Computed values

GeSi11 (P3m1, trigonal), N atom occupying a Ge lattice site (N(Ge)), sublattice concentration 1/4 by LDA → substitution energy 0.6 eV
YSi2TaO8 (I-4m2, tetragonal), neutral Si monovacancy (V(Si)) (site 2 of 2), supercell of 36 atoms by r2SCAN → calculated widest band gap in the vicinity of the Fermi level 2.443 eV, calculated electronic gap between occupied and empty levels 2.443 eV
SrPd2Ge2 (I4/mmm, tetragonal), Pt atom occupying a Pd lattice site (Pt(Pd)), sublattice concentration 1/10 by r2SCAN → density of states within about 0.4 eV of the Fermi energy 0.509 states/eV per atom
Ca2BiNbO6 (Amm2, orthorhombic), La atom occupying a Ca lattice site (La(Ca)), sublattice concentration 1/8 by r2SCAN → average distance from the impurity site to the 5 nearest atoms 2.372 Å, volume change per atom 2.497 %
WSTe (R3m, rhombohedral), two-dimensional (2D) nanosheet, 1 layer thick by HSE06@PBE → calculated energy band gap 1.8 eV
PdNi2 (Immm, orthorhombic), (010) slab, 3.5 Å thin film by PBEsol → electron work function 5.1 eV
rutile GeO2 (P42/mnm), (100) surface, 11.1 Å film by rSCAN → ionization potential (IP) 8.9 eV
In2SeS (P-3m1, trigonal), two-dimensional (2D) nanosheet, 1 layer thick by PBEsol+D3(BJ) (remark: doubtful) → electron affinity 4.6 eV
β-InSe, two-dimensional (2D) nanosheet, 1 layer thick by r2SCAN+rVV10 → ionization potential (IP) 6.3 eV
Sn2SiGeO8 (Immm, orthorhombic) by HSE03 → calculated energy band gap 3.0 eV
LiCa2Ag3 (P-3m1, trigonal) by r2SCAN (remark: doubtful: the cell and its end members may not have kept one structure) → formation energy referenced to the Pm-3m phases of LiAg and CaAg 43 meV/atom
wolframite InTaO4 (P2/c), (001) surface, 10.4 Å film by HSE06@PBE → ionization potential (IP) 8.0 eV
LaCu2 (P6/mmm, hexagonal), (11-20) slab, 4.3 Å thin film by PBEsol → density of states within about 0.2 eV of the Fermi energy 1.065 states/eV per atom
GaSe, two-dimensional (2D) nanosheet by LAK → electron affinity 3.5 eV
CoPdNi (I4mm, tetragonal), (110) slab, 5.5 Å thin film by MACE-MPA-0 (machine-learned potential) → surface formation energy 1.8 J m⁻²
CoAu (P4/mmm, tetragonal), (110) slab, 5.9 Å thin film by PBE → calculated energy band gap 0.0 eV
Be (P63/mmc, hexagonal) by PBE → lattice parameter along the a axis 2.268 Å, lattice parameter c 3.558 Å; vs experimental value: a = 2.286, c = 3.584 Å (hcp)
L21 TiRu2Al by r2SCAN → lattice parameter along the a axis 6.057 Å
Al6As4SbP (Cm, monoclinic) by PBE → min. internuclear distance 2.405 Å
Si4Ge3Sn (P3m1, trigonal), neutral antisite Si on the Sn sublattice (Si(Sn)), supercell of 32 atoms by PBEsol → calculated electronic gap between occupied and empty levels 0.041 eV
Sn4S5TeSe2 (Cm, monoclinic) by r2SCAN → mean atomic volume 26 A^3/atom
InAs, (110) thin film, t ≈ 9 Å, outermost As atoms replaced with P by LDA → ionization potential (IP) 5.3 eV
Cd2SeTe (P3m1, trigonal), (11-20) slab, 9.1 Å thin film by revPBE → ionization potential (IP) 5.5 eV
Mg3P2 (P-3m1), (0001) surface, 13.0 Å film by PBEsol → ionization potential (IP) 3.9 eV